DFT results

1. SnGeSeTe (R3m), (11-20) surface, 10.6 Å film: HSE06 hybrid DFT ionization energy 5.0 eV
2. N3NbTaV (P3m1, #156), S(N) (next to 3 Ta and 3 V), substituted fraction x = 1/12: LAK N(E) within ~0.4 eV of EF 0.144 states/eV per atom
3. HfTiSi2 (P21/m), As substituting for Si (next to 4 Hf, 2 Si and 3 Ti), 1 in 16: GGA-PBEsol (remark: doubtful: the average over energy may be far from the value at the Fermi level itself, and can even change the other way) N(E) within ~0.4 eV of EF 0.376 states/eV per atom
4. hexagonal lanthana (0001) surface, 18.1 Å thick: SevenNet-l3i5 (machine-learned potential) specific surface energy 0.6 J/m2
5. PdGe (P213): PW91 (remark: doubtful: it includes the strain energy of another functional's geometry) formation energy -0.3 eV/atom
6. TaW6 (C2/m, #12): EAM (force field) Hill shear modulus 141.8 GPa, modulus of elasticity (Hill average) 365.6 GPa, Poisson's ratio from the Hill-averaged bulk and shear moduli 0.289, polycrystalline longitudinal sound velocity 5.024 km/s, polycrystalline shear wave velocity 2.738 km/s, elastic-constant Debye temperature TD 360.1 K
7. Cd2SSe (P3m1), neutral Cd vacancy (next to 3 S and 1 Se), 36-atom cell: GGA-PBEsol average outward movement of the atoms coordinating the defect site -0.117 Å, maximum change in position of a host atom 0.270 Å
8. Ag3Li (100) surface (I4/mmm, #139), 7.9 Å thick: DFT-LDA average nearest-neighbor distance 2.715 Å, vertical distance between the film's topmost and bottommost nuclei 5.993 Å, shortest interatomic distance 2.675 Å
9. ScInO3 (R32), neutral Sc interstitial, 40-atom cell, from the pure elements: DFT-LDA (remark: doubtful: it includes the strain energy of another functional's geometry) defect formation energy 0.1 eV
10. HfS2Se2Te2Zr2 (C2, #5): rVV10 volume 28 Å³/atom
11. GdPt3 (111) surface (Pm-3m, #221), 4.7 Å thick: GGA-PBEsol vacuum work function 4.0 eV
12. elemental silver (0001) surface (R-3m, #166), 21.0 Å thick: SCC-DFTB (tight binding) N(E) within ~0.2 eV of EF 0.342 states/eV per atom
13. Ge7Si (P-43m, #215): DFT-LDA frequency of the highest optical mode at Γ in the computed cell 385.8 1/cm, alloy formation energy referenced to the Fd-3m phases of silicon and germanium 5.685 meV atom⁻¹
14. L10 PdNi (P4/mmm), (110) surface, 5.6 Å film: r2SCAN+rVV10 calculated electronic band gap 0.0 eV
15. distrontium cuprate (Immm, #71), V(Sr)[0], 30-atom cell, μi = μi(pure element): GGA-PBE defect formation energy 5.7 eV
16. Ba2O9SrTi3 (Amm2, #38), N(O) (site 3 of 5), 11.1% N substitution: GGA-PBEsol a-axis lattice constant 3.961 Å, cell parameter along the b axis 16.99 Å, c lattice constant 5.689 Å, mean dopant–neighbour distance over the 2 closest atoms 1.995 Å, relative change in volume per atom 2.064 %
17. Al2AsSb (P-4m2, #115), Sn(As), substituted fraction x = 1/8: MACE-MPA-0 (machine-learned potential) substitution energy 1.3 eV
18. zinc-blende cadmium(II) oxide (110) surface, 7.2 Å thick: GGA-PBEsol ionization energy 5.8 eV
19. Cd4Hg3Te8Zn (C2, #5): GGA-PBEsol volume 33 Å³/atom
20. HfTiGe2Te8 (Cm), neutral Ge vacancy (next to 3 Te and 1 Ti), 36-atom cell: rVV10 (remark: doubtful) net spin magnetic moment per cell 0.218 μ_B, largest local magnetic moment (spin contribution) 0.050 μ_B
21. cotunnite-type CaH2 (Pnma), (010) surface, 5.3 Å film: DFT-LDA ionization energy 4.7 eV
22. Ga2AsCl (Pmn21), (100) surface, 6.0 Å film: DFT-LDA electron affinity (EA) 4.8 eV
23. AgCuZn3 (P3m1, #156): PET-OMAD-S (machine-learned potential) bulk modulus B0 95 GPa
24. AsN2Sb, nanosheet: GGA-PBEsol electron affinity (EA) 3.2 eV
25. InGaNAs (P3m1), (11-20) surface, 7.5 Å film: RPBE+D3 electron affinity (EA) 4.3 eV
26. Cu2ZnSnS4 (I-4), Al substituting for Zn, under -1.6% of biaxial strain in the (001) plane, 1 in 4: GGA-PBEsol calculated largest eigenvalue gap in the neighborhood of the Fermi level 0.231 eV, calculated electronic gap between occupied and empty levels 0.000 eV
27. GeSSe (P3m1): PET-OMat-S+D3(BJ) (machine-learned potential) min. optical phonon freq. at Γ (imag. as negative) 136.2 1/cm
28. titanium trisulfide (P21/m, #11), V(Ti)[0], -1% biaxial (001) strain, 32-atom supercell, Ti-rich conditions: DFT-LDA (remark: doubtful: it includes the strain energy of another functional's geometry) defect formation energy 6.9 eV
29. In2NAs (P3m1), (11-20) surface, 5.8 Å film: GGA-PBEsol ionization energy 5.0 eV
30. γ-molybdenum monocarbide (11-20) surface, 5.8 Å thick: r2SCAN meta-GGA N(E) within ~0.2 eV of EF 0.530 states/eV per atom
31. Ag2NiSn (Pmn21, #31): PET-OMat-S (machine-learned potential) volume 17 Å³/atom
32. CdO4Zn3 (Cm, #8), V(O)[0] (site 8 of 8), 32 atoms/cell: GGA-PBE average outward movement of the atoms coordinating the defect site -0.157 Å, maximum change in position of a host atom 0.504 Å